Calculated properties

1. cubic barium zirconate(210), ZrO2 termination above BaO, from the bulk band edges: HSE06 electron affinity χ 1.34 eV
2. In2SiGeO7 (C2/m, no. 12), random solid solution: HSE06 calculated band-gap energy 4.26 eV
3. Rh5LaSi2(100) (Immm, no. 71), Rh5LaSi2 termination above Rh5LaSi2: r²SCAN displacement of surface rhodium atoms away from the middle of the slab -0.10 Å, displacement of surface silicon atoms away from the middle of the slab -0.08 Å, displacement of surface lanthanum atoms away from the middle of the slab -0.05 Å
4. VPbSbO6 (P312, no. 149), vacant lead site, under the most favorable growth conditions for the defect: r2SCAN with HSE06 band edges (remark: further charges may be stable; The perfect crystal gains by a distortion that a defect or a carrier set off in another calculation, so it is probably unstable at 0 K, and these numbers are for the undistorted form) charge-state +2 formation energy (EF at the VB maximum) 2.14 eV, charge-state 0 formation energy (EF at the VB maximum) 3.01 eV, charge-state -2 formation energy (EF at the VB maximum) 3.44 eV
5. beta-zirconium nitride bromide, interstitial hydrogen, under the most favorable growth conditions for the defect: r2SCAN+rVV10 with HSE06 band edges charge-state +1 formation energy (EF at the VB maximum) -0.18 eV, charge-state -1 formation energy (EF at the VB maximum) 3.35 eV
6. sapphire (aluminum oxide), oxygen-site nitrogen next to a vacant aluminum site: r²SCAN (remark: N_O–v_Al(-4) may not be converged; N_O–v_Al can rearrange into a lower defect) (4-/3-) transition level above the valence band 3.62 eV
7. α-Zn2BaAs2 (Pnma, no. 62), zinc-site iron, growth environment most conducive to this defect, lattice site 4c (0.1, 0.25, 0.05): r2SCAN with HSE06 band edges (remark: further charges may be stable) charge-state +1 formation energy (EF at the VB maximum) 0.40 eV, charge-state 0 formation energy (EF at the VB maximum) 0.53 eV, charge-state -1 formation energy (EF at the VB maximum) 1.11 eV, charge-state -2 formation energy (EF at the VB maximum) 2.59 eV
8. MgZnSe2 (Pna21), Li on Zn's site: DD-RSH-CAM (remark: further charges may be stable) (-/+) transition level above the valence band 0.61 eV, (-/+) transition level below the conduction band 3.31 eV